At the vdW-DF3-opt1 level, InAg4Sc5 (space group P4/mmm) shows a ΔH_f of -0.37 eV/atom.

According to HSE06 hybrid DFT, SnAuSb (space group P2_13) (remark: doubtful: it includes the strain energy of another functional's geometry) has a ΔH_f of -0.09 eV/atom.

At the SCAN level, Al2Ba2P2O (space group I4/mmm) (remark: doubtful: it includes the strain energy of another functional's geometry) shows a ΔH_f of -1.30 eV/atom.

At the vdW-DF-cx level, ZnSn2MgO4 (space group Imm2) shows a ΔH_f of -1.54 eV/atom.

According to DFT-LDA, Zr3Pt4Ge4 (space group Immm) (remark: doubtful: it includes the strain energy of another functional's geometry) has a ΔH_f of -0.84 eV/atom.

According to r2SCAN meta-GGA, Ga3Pd2 (space group P6_3/mmc) has a ΔH_f of -0.45 eV/atom.

According to SG4, IrLi2KH6 (space group P-3m1) has a ΔH_f of -0.38 eV/atom.

At the HSE06 hybrid DFT level, CdK2SiTe4 (space group I-42m) shows a ΔH_f of -0.72 eV/atom.

At the SOGGA11 level, InBP2 (space group P3m1) shows a ΔH_f of 0.14 eV/atom.

According to MS-B86bl, Zr6CSb (space group R-3) has a ΔH_f of -0.45 eV/atom.

According to DFT (PBEsol), Sn2Mn2Y (space group I4/mmm) (remark: not the ground state) has a ΔH_f of -0.16 eV/atom.

According to HSE06 hybrid DFT, CuAgHgSiSe2Te2 (space group C2) has a ΔH_f of -0.29 eV/atom.

At the DFT (PBEsol) level, LiScSn2O6 (space group R3) shows a ΔH_f of -2.26 eV/atom.

At the HSE06+D3(BJ) level, C4H6Se (space group C2/c) shows a ΔH_f of 0.08 eV/atom.

According to DFT (PBEsol), Cu7Ti2 (space group C2/m) has a ΔH_f of -0.06 eV/atom.

According to r²SCAN+rVV10, Al5Ni2Ti (space group P2/m) has a ΔH_f of -0.25 eV/atom.

According to MACE-MPA-0+D3(BJ) (machine-learned potential), BaAs2Nb2O9 (space group I4/mmm) has a ΔH_f of -2.22 eV/atom.

According to HSE06 hybrid DFT, ZnAuAs (space group P-43m) (remark: doubtful: it includes the strain energy of another functional's geometry) has a ΔH_f of 0.03 eV/atom.

According to AM05, Ni3Hf2Si4 (space group P-3m1) has a ΔH_f of -0.48 eV/atom.

According to r2SCAN meta-GGA, CuCaOTe (space group P4/nmm) has a ΔH_f of -1.26 eV/atom.

At the MS0 level, CaZr4N5 (space group I4/m) (remark: doubtful: it includes the strain energy of another functional's geometry) shows a ΔH_f of -1.72 eV/atom.

At the rVV10 level, Re2Ta2STe7 (space group P3m1) shows a ΔH_f of -0.09 eV/atom.

According to PET-OMat-S (machine-learned potential), HgZnSSe (space group P3m1) has a ΔH_f of -0.42 eV/atom.

At the SevenNet-l3i5 (machine-learned potential) level, CdMnHf2C (space group P4/mmm) shows a ΔH_f of -0.23 eV/atom.